First-principles data

Within DFT (PBE), DyMg3 (space group P63/mmc) is found to have a calculated density of 3.90 g/cm³, a formation energy with respect to competing phases of 7 meV atom⁻¹ and a DOS at the Fermi level of 0.84 per eV per atom.
Within r2SCAN meta-GGA, PbOs2O6 (space group P-31m) is found to have a calculated density of 9.04 g/cm³, a formation energy with respect to competing phases of 25 meV atom⁻¹ and a cohesive energy of 5.18 eV/atom.
Within r2SCAN+U, RbMnCl3 (space group Imma) is found to have a calculated density of 2.43 g/cm³ and a formation energy with respect to competing phases of 47 meV atom⁻¹. Experiment gives RbMnCl3 (hexagonal, P63/mmc) a density of 3.11 g/cm³ (single crystal).
NaFe2OF5 (space group Imm2) was studied in PBE+U, where its calculated density equals 3.42 g/cm³.
Within DFT (PBE), CaPdPb (space group Pnma) is found to have a calculated density of 8.00 g/cm³, a formation energy with respect to competing phases of -39 meV atom⁻¹, a cohesive energy of 3.47 eV/atom and a DOS at the Fermi level of 0.46 per eV per atom.
Within DFT (PBE), W<sub>4</sub>B<sub>2</sub>P<sub>3</sub> (space group Pmm2) is found to have a calculated density of 12.31 g/cm³, a formation energy with respect to competing phases of 213 meV atom⁻¹, a cohesive energy of 6.47 eV/atom and a DOS at the Fermi level of 0.43 per eV per atom.
Within r2SCAN+rVV10, AlO<sub>3</sub>H<sub>3</sub> (space group Cc) is found to have a calculated density of 2.79 g/cm³, a formation energy with respect to competing phases of 25 meV atom⁻¹ and a cohesive energy of 4.66 eV/atom. In experiments on AlO3H3 (P21/c), the cohesive energy is 716.42 kcal/mol (enthalpy of atomisation at 298.15 K). In experiments on AlO3H3 (gibbsite, P21/c), the density is 2.4 g/cm³ (average for mineral).
Within DFT (PBEsol), Al<sub>4</sub>Pt<sub>4</sub>Y (space group P6<sub>3</sub>/mmc) is found to have a calculated density of 10.62 g/cm³ and a DOS at the Fermi level of 0.37 per eV per atom.